First-principles data

Au8Ag3Ga2 (Cmmm), neutral Au-on-Ag antisite (10-fold site), 26-atom cell by r²SCAN+SOC => DOS within ~0.4 eV of EF 0.302 states/eV per atom
Au4Ag5In, (100) film, about 7 Å thick (on the ordered crystal's own axes), with Li for the outermost Ag by DFT-PBEsol => workfunction 3.7 eV
SrLa4 (I4/mmm), substitutional Ta impurity at the Sr site, 1 out of 5 by rMS-RPBEl => DOS within ~0.4 eV of EF 1.398 states/eV per atom
Ce2U2B3C5 (Pmm2) by SevenNet-0 (machine-learned potential) => θD from the mean sound velocity 389.2 K
V4Fe5Al(110) (P4/mmm), 4.0 Å thick film by DFT-PBEsol (remark: doubtful) => DOS within ~0.2 eV of EF 1.144 states/eV per atom, spin polarization P close to the Fermi level -22.24 %, max. atomic spin moment ms 0.864 Bohr magnetons
Ti2TaWAl8 (Pm) by DFT (r2SCAN) => unit-cell parameter a 3.901 Å, lattice parameter b 7.895 Å, lattice parameter c 6.363 Å, density ρ 6.022 g/cm^3, average distance from each atom to its closest neighbor 2.690 Å, avg. distance from W to its 12 NNs 2.811 Å
Mg7In4Sn (P-3m1), neutral Mg-on-In antisite (site 1 of 2), 48-atom cell by HSEsol => DOS within ~0.4 eV of EF 0.297 states/eV per atom
TiN3Cl3 (P-1), neutral vacant Ti site, 28-atom cell, μi = μi(pure element) by SCAN+rVV10 (remark: doubtful: it includes the strain energy of another functional's geometry) => ΔEf 10.4 eV
Sr2PtAuAl12 (I4/mmm) by DFT-PBEsol => average volume per atom 20 Å³/atom
Zr3S3Se2Te (Cm), isolated sheet, 1-layer-thick film by HSEsol => ionization energy 5.6 eV
CsInBr3(010) (P-1), 15.0 Å thick film by HISS => ionization energy 6.7 eV
Ti2Cr2CN3 (R-3m) by TASK => magnetic moment 0.6 Bohr magnetons per atom
PtAu4 (I4/m) by DFT (r2SCAN) => average volume per atom 17 Å³/atom
NiTi martensite(100), 8.4 Å thick film by hybrid DFT (HSE06) => workfunction 3.0 eV
BaRhPd2Ga4(11-20) (R-3m), 6.4 Å thick film by hybrid DFT (HSE06) (remark: doubtful: it includes the strain energy of another functional's geometry) => surface energy 0.9 J/m2
Ti3TaGa2C2(11-20) (P3m1), 7.6 Å thick film by DFT-PBEsol => workfunction 3.4 eV